First-principles data

1. Ge3N8Si2Sn [C2]: DFT-PBEsol bulk modulus K 197 GPa
2. iron, (111) thin film, thickness: approx. 7 Å: DFT-PBEsol total magnetic moment per atom 2.33 μB/atom
3. Ag3Au3Sn2 [P-6m2]: DFT-r2SCAN unit-cell parameter a 6.076 angstrom, lattice constant c 4.753 angstrom
4. CuNi [C2/m], (100) surface plane, film 13.6 angstroms in thickness: CHGNet 0.3.0 (machine-learned potential) γ_surf 1.58 J m⁻²